Computed values

MGGAC run on Mg2Cd4Se5Te in P3m1 finished: calculated band-gap energy = 1.51 eV
r2SCAN+D3(BJ) run on ordered Cs0.5Rb1.5Te in P-4m2 finished: calculated minimum vertical band gap = 2.244 eV
mBEEF run on Hf4CN3 in P4/mmm finished: E_form = -1.67 eV per atom
SevenNet-0 (machine-learned potential) run on Ca2Rh6GaSnGe2 in P-6m2 finished: volume = 18.3 Å³ per atom
rVV10 run on ZrTeHCl in R3m finished: volume = 20.4 Å³ per atom
DFT (PBEsol) run on CuAu2Mo in P4/mmm finished: volume = 15.0 Å³ per atom
DFT-LDA run on Sn2AsS in R-3m (remark: doubtful) finished: avg. Fermi velocity v_F = 6.699 10⁵ m/s
r2SCAN+D3(BJ) run on ordered P2Se0.5S0.5 in P-1 finished: orientationally averaged effective hole mass (harmonic average) = 0.593 m0, maximum zone-centre phonon frequency ω_max of the modelled cell = 513.3 cm-1, E_mix (ref. P2Se and P2S, both C2/m) = -1.613 meV per atom